[optB86b-vdW] NiMgSi [P4/nmm, No. 129], neutral point defect Ni_Mg, calculated in a cell of 48 atoms: density of states within about 0.4 eV of the Fermi level = 0.539 states/eV per atom
[r2SCAN+SOC] In₄CuAg [Cccm, No. 66] (remark: doubtful): density of states within about 0.4 eV of the Fermi level = 0.338 states/eV per atom
[DFT (LDA)] Mo₃TiTe₈ [P6̄m2, No. 187], neutral point defect V_Mo (site 2 of 2), calculated in a cell of 36 atoms: density of states within about 0.4 eV of the Fermi level = 0.577 states/eV per atom
[BLYP] Ir3Rh2Cu2 [Imm2]: density of states within about 0.4 eV of the Fermi level = 1.092 states/eV per atom
[DFT (r2SCAN)] ZnMn₄N₃ [P6₃/mmc, No. 194], point defect Al_Zn, with 25% aluminum: density of states within about 0.4 eV of the Fermi level = 0.531 states/eV per atom, spin polarisation near the Fermi level = 17.23 %, net spin moment of the cell = 43.73 μB, largest spin moment on one atom = 3.112 μB
[AM05] K2ScRuO6 [Fm-3m], Lu substituting for Sc, 1 in 4: density of states within about 0.4 eV of the Fermi level = 0.403 states/eV per atom
[optB88-vdW] Mo₂V₅Nb [I4/mmm, No. 139], neutral point defect Vac_Nb, calculated in a cell of 32 atoms: density of states within about 0.4 eV of the Fermi level = 1.288 states/eV per atom
[DFT (r2SCAN)] Al [No. 139], substitutional bismuth, site fraction 1/36: density of states within about 0.4 eV of the Fermi level = 0.368 states/eV per atom